| Compound | Symmetry | Case | Method | Computed band gap [eV] |
|---|---|---|---|---|
| orthorhombic Zr$_3$ZnN (110) | Cmcm, orthorhombic | 6.4 Å thick film | r2SCAN+rVV10 | 0.0 |
| orthorhombic KPdH (100) | Cmcm, orthorhombic | 10.9 Å thick film | HISS+SOC | 1.8 |
| Ge$_2$Si$_{10}$H$_3$ | - | two-dimensional (2D) nanosheet, outermost H replaced by F | HSE06 | 1.1 |
| monoclinic NbFe$_2$Te$_3$ | P2$_1$/m, monoclinic | two-dimensional (2D) nanosheet, 2-layer slab | rVV10 | 0.0 |